Computed values

Within r²SCAN+rVV10 on rev-vdW-DF2 geometries, an ordered monolayer of the carboxylic acid C3H6O2 (R-COOH → RCOO* + H*, R = ethyl, H* on a surface anion) on unpassivated (110) face of rutile-structured TiO2 (2.61 molecules per nm², 1 per cell) (remark: not checked against measurements; sensitive to the slab's thickness) is found to have an average reaction energy per adsorbate (uncoated surface and gas as reference, negative = favourable) of -2.09 eV.